Computed values

At the PBEsol level, the (010) surface of Li5ReN4 (Pmmn) (13.4 Å film) shows an electron affinity χ of 1.58 eV.
According to HISS, antimony at the tellurium position (Sb_{Te}) in CsAcTe2 (R-3m) (with 7.14% antimony) has a net μ_spin per cell of 1 Bohr magnetons and a largest single-site spin moment (m_max) of 0.574 Bohr magnetons.
According to HISS, the (100) facet of VW2GeSi5 (Fmm2) (6.8 Å thin film) has an electronic density of states near the Fermi level (within about 0.2 eV) of 0.205 states/eV per atom, a spin polarization P close to the Fermi level of -52.74 % and a largest single-site spin moment (m_max) of 2.164 Bohr magnetons.
At the r2SCAN level, a neutral H interstitial in ZrTi3Fe4 (P4/mmm) (32-atom cell) shows an electronic density of states near the Fermi level (within about 0.4 eV) of 0.468 states/eV per atom, a spin polarization P close to the Fermi level of 31.59 %, a net μ_spin per cell of 2.181 Bohr magnetons and a largest single-site spin moment (m_max) of 0.961 Bohr magnetons.
At the LDA level, nickel at the iron position (Ni_{Fe}) in RbFeS2 (Immm) (substitution level 1/8) (remark: doubtful: it includes the strain energy of another functional's geometry) shows an energy of substitution of 1.06 eV.
According to PBEsol, the (010) facet of TiVO4 (P21/m) (9.2 Å thin film) has a valence band maximum below the vacuum level of 4.73 eV.
According to r2SCAN, phosphorus at the nitrogen position (P_{N}) (site 4 of 4) in Nb5WC2N4 (P3m1) (substitution level 1/16) has an energy of substitution of 3.00 eV.
According to r2SCAN, TaFeAs (Pnma) has a lattice parameter along the a axis of 6.257 Å, a unit-cell parameter b of 3.722 Å and a lattice constant c of 7.040 Å.
According to PBEsol, the (100) facet of Ba6Au2Al (Fmmm) (11.4 Å thin film) has a work function φ of 2.50 eV.
At the PBEsol level, bismuth at the tellurium position (Bi_{Te}) (next to 2 Ba and 2 La) in BaLa2Te4 (Cmcm) (substitution level 1/16) shows a net μ_spin per cell of 1 Bohr magnetons and a largest single-site spin moment (m_max) of 0.395 Bohr magnetons.
At the HSE06 level, the (10-10) facet of Sc3AsS2 (P-3m1) (9.6 Å thin film) shows a calculated electronic band gap of 0.00 eV.
At the BEEF-vdW level, a neutral Mg vacancy (next to 12 Cu, 1 In and 3 Mg) in Mg3Cu8In (Cm) (36-atom cell) shows an electronic density of states near the Fermi level (within about 0.4 eV) of 0.372 states/eV per atom.
At the r2SCAN level, Ca4HfPtO8 (P2/m) shows a modulus of rigidity (Hill average) of 69.96 GPa, an E_VRH of 179.2 GPa, an energy relative to the composition-weighted average of Ca2PtO4 and Ca2HfO4 in their Pbam forms of 0.823 meV atom⁻¹, a polycrystalline Poisson's ratio ν (Hill average) of 0.281, a longitudinal wave velocity of the polycrystalline aggregate of 6.134 km s⁻¹ and an isotropic aggregate VS of 3.387 km s⁻¹.
According to LDA, the (11-20) surface of V2AlC (R3m) (8.6 Å film) (remark: doubtful: it includes the strain energy of another functional's geometry) has a specific surface energy of 3.25 J/m².
According to r2SCAN, yttrium at the niobium position (Y_{Nb}) in WC-type niobium nitride (P-6m2) (substitution level 1/18) has a lattice parameter along the a axis of 2.972 Å, a lattice constant c of 2.881 Å, an average distance from the dopant site to its 6 nearest neighbors of 2.334 Å and an atomic volume change ΔΩ/Ω0 of 1.467 %.
According to BEEF-vdW, the (110) surface of Ca2Zn3Ge (Pmc21) (11.4 Å film) has a work function φ of 4.42 eV.